When rhombohedral BaCrF6 (R-3m) (ferromagnetic (0001) planes stacked antiferromagnetically) is calculated with GGA-PBEsol, the largest local magnetic moment (spin contribution) is 1.882 Bohr magnetons and the energy difference ΔE relative to the ferromagnetically initialised solution is 36.87 meV per Cr atom.
When orthorhombic Zr4TiTaN6 (Amm2) is calculated with r²SCAN, the cell length a is 5.444 Å, the unit cell dimension b is 3.110 Å, the c-axis lattice parameter is 16.16 Å, the density ρ is 8.227 g/cm^3 and the mean distance to the closest neighbouring atom is 2.222 Å.
We ran r²SCAN on Cr2TaHfC4 (P2/m) (remark: not the ground state) and found that its longitudinal sound velocity v_l (polycrystalline) is 7.046 km s⁻¹, its transverse sound velocity v_t of the polycrystalline aggregate is 4.307 km s⁻¹ and its Debye temperature Θ_D from the average sound velocity is 648.0 K.
When tetragonal CaTiIrAl (P4/nmm) is calculated with PET-OMat-S (machine-learned potential), the lowest zone-center optical phonon frequency (negative if imaginary) is -45.39 cm⁻¹.
We ran GGA-PBEsol on Ba3CdO4 (Cmmm) and found that its bulk modulus B_0 is 65 GPa.
When In3Al3P4As2 (P3m1) (+3% biaxial strain in the (0001) plane, other dimensions held) is calculated with GGA-PBEsol, the theoretical band-gap energy is 0.7 eV.
When YScAu2Cd2 (P4/mmm) (-3% biaxial strain in the (110) plane) is calculated with r²SCAN, the electronic DOS in a window of about ±0.2 eV centered on the Fermi energy is 0.428 states/eV per atom, the elastic strain energy is 24.57 meV/atom and the mean in-plane stress σ_∥ (positive = tensile) is -6.530 GPa.
When orthorhombic ZrCoSi (Pnma) (under biaxial strain of -3% in the (100) plane) is calculated with HISS, the theoretical band-gap energy is 0.0 eV.
When tetragonal BaYPdNiO5 (P4mm) is calculated with r²SCAN, the V/N is 13 Å³ per atom.
We ran r²SCAN on monoclinic Y2CrMoCSi2 (Cm) and found that its electronic DOS in a window of about ±0.2 eV centered on the Fermi energy is 0.307 states/eV per atom.
When monoclinic Mn2GeCl6 (C2/m) is calculated with r²SCAN+rVV10 (remark: doubtful), the CBM effective mass is 1.66 m₀.
When PtGe (P63/mmc) (on the lattice of NiGe) is calculated with TASK (remark: doubtful), the mean Fermi velocity ⟨v_F⟩ is 12.65 10⁵ m/s.